First-principles data

HSE06 ΔSCF on r2SCAN+rVV10 geometries predicts that a surface Zr atom (bonded to 7 O, and to O of the adsorbate; 1.2 Å below the adsorbate-free surface's top heavy atom) beside intact adsorbed tricarbonyl(1,3-cyclohexadiene)ruthenium on hydroxylated (-111) face of monoclinic-phase ZrO2 bearing 4.5 bridging OH groups per square nanometer (coverage 0.75 per nm²) (remark: its lab check passed, but had no case like this; less sure for a transition metal in a compound) has a binding energy offset of the zirconium 3d5/2 photoemission peak from the substrate's own peak of 0.56 eV.